With DFT (r2SCAN), we obtain for an O atom (neighbours Zn at 1.85 Å (which has 4 O), Ga at 2.05 Å (6 O), In at 2.07 Å (6 O), Zn at 2.10 Å (6 O); H at 2.22 Å; 2.22 Å from the defect) at interstitial H (charge -1; as H on metal; nearest metals Ga at 1.5 Å, Zn at 2.5 Å, In at 2.6 Å, Zn at 2.9 Å and In at 3.3 Å) in InGaZnO4 quenched into the amorphous state at 270 K ps⁻¹ (remark: such values missed their lab check; a learned potential made the glass; usually not the lowest form at this charge) a quadrupole coupling C_Q of ¹⁷O of 1.92 MHz and a field-gradient asymmetry η of 0.54.